Simulation summary

r2SCAN+rVV10 predicts that the removal of one surface atom as SiCl4(g) on H-saturated Si(111) (one H bonded to each top Si atom) after 3.5 HCl per nm² have been adsorbed (cell area 1.15 nm²) (remark: not checked against measurements; a rebuilt layer, which a real surface needn't reach; an upper bound) has a lowest removal energy found among the sites, with any ligands supplied by the surface of 4.71 eV.

rev-vdW-DF2//r2SCAN+rVV10 predicts that the removal of one surface atom as SiH4(g) on 4H-SiC(000-1) slab whose top C atoms each carry one H, after adsorbing 4.1 H per nm² (cell area 0.98 nm²) (remark: not checked against measurements; a rebuilt layer, which a real surface needn't reach; an upper bound; on the hexagonally stacked one of this polytype's two terraces) has a lowest removal energy found among the sites, with any ligands supplied by the surface of 5.13 eV.